Computed values

r2SCAN gives an O atom (bonded to 3 In; 3.79 Å from the defect) at an O vacancy holding one H (charge +1; as H on metal; the missing O was bonded to 2 In and 1 Ga; nearest metals Ga at 1.9 Å, In at 2.3 Å, In at 2.6 Å, Zn at 2.8 Å and In at 3.1 Å) in amorphous InGaZnO4 (cooled at 270 K/ps) (remark: not checked against measurements; a learned potential made the glass; without the cell's charged background, about 0.2 eV higher per unit of positive charge; with the core hole its sign may differ) an initial-state O 1s binding-energy shift (relative to its element's mean in the defect-free film) of -0.24 eV and an initial-state O 1s binding-energy shift (relative to the same atom without the defect) of 0.23 eV.
r2SCAN predicts that an O atom (neighbours Zn at 1.89 Å (which has 4 O), Zn at 1.96 Å (4 O), In at 2.05 Å (6 O)) in amorphous phase of In-Ga-Zn-O with 1:3:6 cation stoichiometry (pristine, quenched model 4) (remark: not checked against measurements; a learned potential made the glass) has an initial-state O 1s binding-energy shift (relative to its element's mean in the defect-free film) of -0.44 eV.
r2SCAN predicts that an O atom (neighbours Zn at 1.94 Å (which has 4 O), Ga at 1.99 Å (5 O), In at 2.06 Å (5 O); 2.38 Å from the defect) at an O vacancy holding one H (charge -1; as H on metal; the missing O was bonded to 3 In and 1 Zn; nearest metals In at 2.2 Å, In at 2.2 Å, Zn at 2.3 Å, In at 2.3 Å and Ga at 3.2 Å) in amorphous phase of In-Ga-Zn-O with 4:2:3 cation stoichiometry (remark: not checked against measurements; a learned potential made the glass; it may ionize in a larger cell; metals trap two of the electrons, and in HSE06 such forms are almost never as stable as charge +1; without the cell's charged background, about 0.2 eV higher per unit of positive charge; with the core hole its sign may differ) has an initial-state O 1s binding-energy shift (relative to its element's mean in the defect-free film) of -0.44 eV and an initial-state O 1s binding-energy shift (relative to the same atom without the defect) of -0.79 eV.
r2SCAN gives an O atom (bonded to 2 Ga and 1 Zn; 3.84 Å from the defect) at interstitial H (charge +1; as a hydroxyl; nearest metals Ga at 2.4 Å, In at 2.6 Å, In at 2.7 Å, In at 3.0 Å and Ga at 3.3 Å) in amorphous In-Ga-Zn oxide (In:Ga:Zn = 2:2:1) (remark: not checked against measurements; a learned potential made the glass; includes a lasting rearrangement of the glass; without the cell's charged background, about 0.2 eV higher per unit of positive charge; with the core hole its sign may differ) an initial-state O 1s binding-energy shift (relative to its element's mean in the defect-free film) of 0.26 eV and an initial-state O 1s binding-energy shift (relative to the same atom without the defect) of -0.04 eV.
r2SCAN gives an O atom (bonded to 3 In and 1 Zn; 3.73 Å from the defect) at interstitial H (charge -1; as a hydroxyl; nearest metals In at 2.6 Å, In at 2.6 Å, In at 3.2 Å, Ga at 3.3 Å and Zn at 3.7 Å) in amorphous phase of In-Ga-Zn-O with 3:1:1 cation stoichiometry (remark: not checked against measurements; a learned potential made the glass; metals trap two of the electrons, and in HSE06 such forms are almost never as stable as charge +1; without the cell's charged background, about 0.2 eV higher per unit of positive charge; with the core hole its sign may differ) an initial-state O 1s binding-energy shift (relative to its element's mean in the defect-free film) of -0.09 eV and an initial-state O 1s binding-energy shift (relative to the same atom without the defect) of -0.04 eV.
r2SCAN predicts that an O atom (bonded to 1 In, 1 Ga and 2 Zn; 2.68 Å from the defect) at an O vacancy (charge 0; the missing O was bonded to 2 In and 2 Zn; nearest metals Zn at 1.7 Å, In at 2.0 Å, In at 2.1 Å, Zn at 2.4 Å and In at 3.2 Å) in amorphous In-Ga-Zn oxide (In:Ga:Zn = 1:1:2) (remark: not checked against measurements; a learned potential made the glass; with the core hole its sign may differ) has an initial-state O 1s binding-energy shift (relative to its element's mean in the defect-free film) of 0.52 eV and an initial-state O 1s binding-energy shift (relative to the same atom without the defect) of 0.16 eV.
r2SCAN predicts that an O atom (bonded to 2 In and 1 Ga; 3.08 Å from the defect) at an O vacancy holding one H (charge +1; as H on metal; the missing O was bonded to 4 In; nearest metals In at 2.0 Å, In at 2.4 Å, In at 2.5 Å, In at 2.6 Å and In at 3.2 Å) in In-Ga-O in the amorphous phase (In:Ga at. ratio 3:1) (remark: not checked against measurements; a learned potential made the glass; without the cell's charged background, about 0.2 eV higher per unit of positive charge; with the core hole its sign may differ) has an initial-state O 1s binding-energy shift (relative to its element's mean in the defect-free film) of -0.39 eV and an initial-state O 1s binding-energy shift (relative to the same atom without the defect) of 0.07 eV.
r2SCAN gives an O atom (bonded to 2 In and 1 Ga; 2.60 Å from the defect) at an O vacancy holding one H (charge -1; as H on metal; the missing O was bonded to 1 In, 2 Ga and 1 Zn; nearest metals Ga at 1.6 Å, In at 1.8 Å, Ga at 2.1 Å, Zn at 2.6 Å and Zn at 3.6 Å) in amorphous phase of In-Ga-Zn-O with 1:2:1 cation stoichiometry (remark: not checked against measurements; a learned potential made the glass; metals trap two of the electrons, and in HSE06 such forms are almost never as stable as charge +1; without the cell's charged background, about 0.2 eV higher per unit of positive charge; with the core hole its sign may differ) an initial-state O 1s binding-energy shift (relative to its element's mean in the defect-free film) of -0.70 eV and an initial-state O 1s binding-energy shift (relative to the same atom without the defect) of -0.12 eV.
r2SCAN predicts that an O atom (bonded to 2 In and 3 Zn; 3.11 Å from the defect) at interstitial H (charge -1; as H on metal; nearest metals Zn at 1.6 Å, Zn at 1.8 Å, In at 2.6 Å, In at 2.8 Å and Zn at 3.2 Å) in amorphous In-Zn oxide (In:Zn = 1:1) (remark: not checked against measurements; a learned potential made the glass; usually not the lowest form at this charge; includes a lasting rearrangement of the glass; without the cell's charged background, about 0.2 eV higher per unit of positive charge; with the core hole its sign may differ) has an initial-state O 1s binding-energy shift (relative to its element's mean in the defect-free film) of 0.14 eV and an initial-state O 1s binding-energy shift (relative to the same atom without the defect) of 0.10 eV.
r2SCAN predicts that an O atom (bonded to 2 In, 1 Ga and 1 Zn; 2.59 Å from the defect) at an O vacancy holding one H (charge -1; as H on metal; the missing O was bonded to 2 In and 1 Zn; nearest metals In at 2.0 Å, Zn at 2.3 Å, In at 2.5 Å, Ga at 2.8 Å and Ga at 3.4 Å) in amorphous In-Ga-Zn oxide (In:Ga:Zn = 3:2:1) (remark: not checked against measurements; a learned potential made the glass; it may ionize in a larger cell; metals trap two of the electrons, and in HSE06 such forms are almost never as stable as charge +1; without the cell's charged background, about 0.2 eV higher per unit of positive charge; with the core hole its sign may differ) has an initial-state O 1s binding-energy shift (relative to its element's mean in the defect-free film) of 0.01 eV and an initial-state O 1s binding-energy shift (relative to the same atom without the defect) of 0.39 eV.
r2SCAN gives an O atom (neighbours Ga at 1.85 Å (which has 4 O), Ga at 1.91 Å (5 O), Ga at 2.05 Å (5 O); 2.34 Å from the defect) at an O vacancy (charge +2; the missing O was bonded to 1 In and 2 Ga; nearest metals Ga at 2.1 Å, Ga at 2.3 Å, Ga at 2.5 Å, In at 2.9 Å and Ga at 2.9 Å) in amorphous phase of In-Ga-Zn-O with 1:4:1 cation stoichiometry (remark: not checked against measurements; a learned potential made the glass; without the cell's charged background, about 0.2 eV higher per unit of positive charge; with the core hole its sign may differ) an initial-state O 1s binding-energy shift (relative to its element's mean in the defect-free film) of 0.64 eV and an initial-state O 1s binding-energy shift (relative to the same atom without the defect) of 0.58 eV.
r2SCAN predicts that an O atom (bonded to 1 In, 1 Ga and 1 Zn; 3.05 Å from the defect) at interstitial H (charge +1; as a hydroxyl; nearest metals Zn at 2.5 Å, In at 2.5 Å, Ga at 2.5 Å, Zn at 2.6 Å and In at 2.7 Å) in amorphous In-Ga-Zn oxide (In:Ga:Zn = 1:3:2) (remark: not checked against measurements; a learned potential made the glass; without the cell's charged background, about 0.2 eV higher per unit of positive charge; with the core hole its sign may differ) has an initial-state O 1s binding-energy shift (relative to its element's mean in the defect-free film) of -0.15 eV and an initial-state O 1s binding-energy shift (relative to the same atom without the defect) of 0.11 eV.
r2SCAN predicts that an O atom (bonded to 3 In and 1 Zn; 3.99 Å from the defect) at interstitial H (charge -1; as H on metal; nearest metals In at 1.9 Å, In at 1.9 Å, In at 2.8 Å, Zn at 3.0 Å and Zn at 3.2 Å) in amorphous phase of In-Ga-Zn-O with 5:1:6 cation stoichiometry (remark: not checked against measurements; a learned potential made the glass; usually not the lowest form at this charge; without the cell's charged background, about 0.2 eV higher per unit of positive charge; with the core hole its sign may differ) has an initial-state O 1s binding-energy shift (relative to its element's mean in the defect-free film) of 0.62 eV and an initial-state O 1s binding-energy shift (relative to the same atom without the defect) of 0.02 eV.
r2SCAN gives an O atom (bonded to 2 In and 2 Zn; 2.78 Å from the defect) at an O vacancy (charge +2; the missing O was bonded to 1 In, 1 Ga and 2 Zn; nearest metals Zn at 2.0 Å, Zn at 2.3 Å, In at 2.6 Å, Ga at 2.6 Å and In at 3.3 Å) in amorphous phase of In-Ga-Zn-O with 3:1:2 cation stoichiometry (remark: not checked against measurements; a learned potential made the glass; without the cell's charged background, about 0.2 eV higher per unit of positive charge; with the core hole its sign may differ) an initial-state O 1s binding-energy shift (relative to its element's mean in the defect-free film) of 0.30 eV and an initial-state O 1s binding-energy shift (relative to the same atom without the defect) of -0.18 eV.
r2SCAN gives an O atom (bonded to 2 In and 1 Zn; 3.66 Å from the defect) at interstitial H (charge -1; as a hydroxyl; nearest metals Ga at 2.4 Å, In at 2.6 Å, In at 2.7 Å, In at 2.8 Å and In at 3.2 Å) in amorphous In-Ga-Zn oxide (In:Ga:Zn = 4:1:1) (remark: not checked against measurements; a learned potential made the glass; metals trap two of the electrons, and in HSE06 such forms are almost never as stable as charge +1; includes a lasting rearrangement of the glass; without the cell's charged background, about 0.2 eV higher per unit of positive charge; with the core hole its sign may differ) an initial-state O 1s binding-energy shift (relative to its element's mean in the defect-free film) of -0.55 eV and an initial-state O 1s binding-energy shift (relative to the same atom without the defect) of 0.04 eV.